GaAlSe3 (R3c)
functional: PBEsol
energy of formation: -0.6 eV/atom

Ga4AsPSb2 (I-4, no. 82), ε = +1.5% along [100], all other strain components zero
functional: HSE06
calculated band gap: 1.1 eV

Rb3K3TeS2Se3 (R3, no. 146), +1.5% strain applied along the [1-100] axis
functional: PET-OMat-S (machine-learned potential)
energy relative to the unstrained cell: 0.490 meV/atom
uniaxial stress, positive in tension: 0.274 GPa

Na2YBiO4 (P2/m, no. 10), P = 5 GPa
functional: r²SCAN+D3(BJ)-ATM
static permittivity: 35

BiN2F5 (Immm), +2.4% shear strain between [010] and [100]
functional: G0W0+BSE
binding energy of the lowest direct exciton: 3.547 eV
energy of the lowest bright exciton: 4.183 eV
refractive index at 589 nm with excitons: 1.458

LiRbK2OI2 (I4mm, no. 107)
functional: SevenNet-l3i5 (machine-learned potential)
remark: without LO-TO splitting
top optical phonon: 699 cm-1

GaAl2As2Sb (I-4m2, no. 119)
functional: PBEsol
mean electron mass: 0.07 m_e

RhPSe (P213, no. 198)
functional: HSE06
calculated smallest direct gap: 2.187 eV